surface reaction SiH<sub>4</sub>* + Cl* → SiH<sub>3</sub>* + HCl* on an Ni/Si-terminated NiSi(111) slab precovered with 6.9 Cl adatoms per nm², in-plane cell area 1.16 nm²; rev-vdW-DF2 (remark: not checked against measurements; the layer rearranges into a higher form than its reference, and a lower one may exist); Δ<sub>r</sub>E for separately adsorbed species 0.27 eV
reaction cyclo[C(CH)CCCHCH]* → cyclo[CCCCHCH]* + CH* on Al-terminated D023-ZrAl3(110); rev-vdW-DF2 (remark: not checked against measurements); Δ<sub>r</sub>E for separately adsorbed species 0.58 eV
adsorbate-free anatase TiO<sub>2</sub>(001), etch step HBr(g) → Br (on 1 Ti) + H (on 1 O), with the surface's Ti-O parted (HBr splitting its H-Br bond, starting over Ti and O), surface area of 1.28 nm² per cell; RPBE//r2SCAN+rVV10 (remark: not checked against measurements; the surface is metastable, as it has a lower form); ΔE from the separated reactants to the product -1.69 eV
elementary step Al(C<sub>2</sub>H<sub>5</sub>)* + * → Al* + C<sub>2</sub>H<sub>5</sub>* on RuAl(110) (Al/Ru termination); r2SCAN+rVV10//rev-vdW-DF2 (remark: this method puts whole depositions too far uphill; the slab's lower magnetic state isn't used); Δ<sub>r</sub>E for separately adsorbed species 0.06 eV
amorphous SiO<sub>2</sub> with an OH coverage of 4.1 nm⁻², etch step (*O)2SiF2 + HF(g) + NH3(g) → (*O)SiF3 + *OH + NH3(g) (HF breaking the Si-O back bond, with NH3 as the proton's relay; once the site has reacted with 1 HF), initial Si site coordination: 2 F at 1.57/1.57 Å + 2 O at 1.61/1.61 Å, A<sub>cell</sub> = 1.45 nm²; rev-vdW-DF2//r2SCAN+rVV10 (remark: not checked against measurements; one patch of a glass that a learned potential made; one site of one small amorphous model; the surface is metastable, as it has a lower form); reaction energy from the separated reactants to the separated products -0.32 eV; ΔE (separated reactants → separated products, best site) -0.58 eV; reaction energy from the separated reactants to the adsorbed products, before desorption -1.04 eV
dissociation of adsorbed IrO(CH<sub>2</sub>CHCH<sub>2</sub>) into adsorbed Ir(CH<sub>2</sub>CHCH<sub>2</sub>) and O on Ir(100); optB88-vdW//rev-vdW-DF2 (remark: this method puts whole depositions too far uphill); Δ<sub>r</sub>E for separately adsorbed species -0.12 eV
reaction RuCl* → Ru* + Cl* on Ru/Si-terminated CsCl-type RuSi(110) precovered with 14.4 Si per nm², in-plane cell area 0.97 nm²; r2SCAN+rVV10//rev-vdW-DF2 (remark: this method puts whole depositions too far uphill; an adsorbed state may be short-lived; the surface itself rearranges); Δ<sub>r</sub>E for separately adsorbed species -0.21 eV
reaction Hf(N(CH3)2)Cp(NH)* → Hf(N(CH3)2)CpN* + H* on Hf/N-terminated HfN(100); r2SCAN+rVV10//rev-vdW-DF2 (remark: this method puts whole depositions too far uphill); Δ<sub>r</sub>E for separately adsorbed species 0.14 eV